Computed values

RPBE on rescaled r2SCAN geometries predicts that a free-standing 1.52 nm diameter [111] nanowire of Ir [Fm-3m] (85 atoms per repeat, 300 K, current along the wire) (remark: not checked against measurements) has a ballistic conductance (Fermi level shifted by -0.2 eV) of 14.7 G₀, a ballistic conductance (Fermi level shifted by -0.1 eV) of 13.1 G₀, a ballistic conductance (Fermi level shifted by +0.1 eV) of 13.5 G₀ and a ballistic conductance (Fermi level shifted by +0.2 eV) of 14.7 G₀.
RPBE on rescaled r2SCAN geometries predicts that a free-standing [110] nanowire (d = 0.63 nm) of tetragonal intermetallic Ru2Al3 [I4/mmm] (10 atoms/cell, cell formula Al6Ru4, 300 K, I ∥ wire axis) (remark: not checked against measurements) has a ballistic conductance of 3.52 G₀, a ballistic conductance per cross-sectional area of 0.855 ×10¹⁵ S/m², a ratio to the bulk's ballistic conductance per area of 1.71, a ratio to the bulk's conductivity (at the same constant relaxation time) of 1.29 and a share of the ballistic conductance in the majority spin channel of 49 %.
RPBE on rescaled PBEsol geometries predicts that a free-standing 1.19 nm diameter [10-10] nanowire of Co [P63/mmc] (46 atoms per repeat, 300 K, current along the wire) (remark: not checked against measurements; a lower magnetic state may have been missed) has a ballistic conductance (Fermi level shifted by -0.2 eV) of 10.8 G₀, a ballistic conductance (Fermi level shifted by -0.1 eV) of 13.1 G₀, a ballistic conductance (Fermi level shifted by +0.1 eV) of 12.0 G₀ and a ballistic conductance (Fermi level shifted by +0.2 eV) of 11.3 G₀.
r2SCAN meta-GGA predicts that a free-standing [001] nanowire (d = 0.45 nm) of orthorhombic TiSi2 (titanium disilicide) [Cmcm] (4 atoms/cell, cell formula TiSi3, 300 K, I ∥ wire axis) (remark: not checked against measurements; partly reconstructed from the ideal cut; magnetic here, unlike the bulk, perhaps spuriously) has a ballistic conductance (Fermi level shifted by -0.2 eV) of 1.51 G₀, a ballistic conductance (Fermi level shifted by -0.1 eV) of 1.63 G₀, a ballistic conductance (Fermi level shifted by +0.1 eV) of 1.63 G₀ and a ballistic conductance (Fermi level shifted by +0.2 eV) of 1.80 G₀.
PBEsol + non-self-consistent spin-orbit coupling on rescaled r2SCAN geometries gives a free-standing [001] nanowire (d = 1.3 nm) of orthorhombic HfSi2 (hafnium disilicide) [Cmcm] (30 atoms/cell, cell formula Hf10Si20, 300 K, I ∥ wire axis) (remark: not checked against measurements) a ballistic conductance of 5.75 G₀, a ballistic conductance per cross-sectional area of 0.338 ×10¹⁵ S/m², a ratio to the bulk's ballistic conductance per area of 0.812 and a ratio to the bulk's conductivity (at the same constant relaxation time) of 0.404.
r2SCAN meta-GGA gives a free-standing 0.62 nm diameter [110] nanowire of Al2Sc [Fd-3m] (9 atoms per repeat, as Al6Sc3, 300 K, current along the wire) (remark: not checked against measurements; magnetic here, unlike the bulk, perhaps spuriously; functionals differ widely on its moments) a ballistic conductance (Fermi level shifted by -0.2 eV) of 1.56 G₀, a ballistic conductance (Fermi level shifted by -0.1 eV) of 1.33 G₀, a ballistic conductance (Fermi level shifted by +0.1 eV) of 0.874 G₀ and a ballistic conductance (Fermi level shifted by +0.2 eV) of 1.38 G₀.
PBEsol on rescaled r2SCAN geometries gives a free-standing [10-10] nanowire (d = 0.61 nm) of trigonal intermetallic Ni2Al3 [P-3m1] (15 atoms/cell, cell formula Al9Ni6, 300 K, I ∥ wire axis) (remark: not checked against measurements; very sensitive to the Fermi level) a ballistic conductance of 2.15 G₀, a ballistic conductance per cross-sectional area of 0.571 ×10¹⁵ S/m², a ratio to the bulk's ballistic conductance per area of 0.944 and a ratio to the bulk's conductivity (at the same constant relaxation time) of 0.781.
RPBE on rescaled r2SCAN geometries predicts that a free-standing [001] nanowire (d = 1.56 nm) of orthorhombic ZrSi2 (zirconium disilicide) [Cmcm] (42 atoms/cell, cell formula Zr14Si28, 300 K, I ∥ wire axis) (remark: not checked against measurements; partly reconstructed from the ideal cut) has a ballistic conductance of 8.50 G₀, a ballistic conductance per cross-sectional area of 0.339 ×10¹⁵ S/m², a ratio to the bulk's ballistic conductance per area of 0.889 and a ratio to the bulk's conductivity (at the same constant relaxation time) of 0.347.
r2SCAN meta-GGA predicts that a free-standing [100] nanowire (d = 0.78 nm) of cubic CoSi (cobalt monosilicide) [P213] (20 atoms/cell, cell formula Co10Si10, 300 K, I ∥ wire axis) (remark: not checked against measurements; magnetic here, unlike the bulk, perhaps spuriously; functionals differ widely on its moments; another spin state competes; another spin state is nearly tied, and may conduct very differently; very sensitive to the Fermi level) has a ballistic conductance of 1.02 G₀, a ballistic conductance per cross-sectional area of 0.165 ×10¹⁵ S/m², a ratio to the bulk's ballistic conductance per area of 2.51, a ratio to the bulk's conductivity (at the same constant relaxation time) of 1.85 and a share of the ballistic conductance in the majority spin channel of 85 %.
PBEsol on rescaled r2SCAN geometries gives a free-standing [111] nanowire (d = 0.62 nm) of cubic ZrN (zirconium mononitride) [Fm-3m] (20 atoms/cell, cell formula Zr10N10, 300 K, I ∥ wire axis) (remark: not checked against measurements; gapped, so only thermal carriers conduct and the value is very unsure) a ballistic conductance of 0.202 G₀, a ballistic conductance per cross-sectional area of 0.0524 ×10¹⁵ S/m², a ratio to the bulk's ballistic conductance per area of 0.0445 and a ratio to the bulk's conductivity (at the same constant relaxation time) of 0.0063.
PBEsol on rescaled r2SCAN geometries predicts that a free-standing [111] nanowire (d = 0.77 nm) of cubic Nb3Al (triniobium aluminide) [Pm-3n] (24 atoms/cell, cell formula Al6Nb18, 300 K, I ∥ wire axis) (remark: not checked against measurements; functionals differ widely on its moments; very sensitive to the Fermi level) has a ballistic conductance (Fermi level shifted by -0.2 eV) of 5.06 G₀, a ballistic conductance (Fermi level shifted by -0.1 eV) of 6.05 G₀, a ballistic conductance (Fermi level shifted by +0.1 eV) of 2.35 G₀ and a ballistic conductance (Fermi level shifted by +0.2 eV) of 1.64 G₀.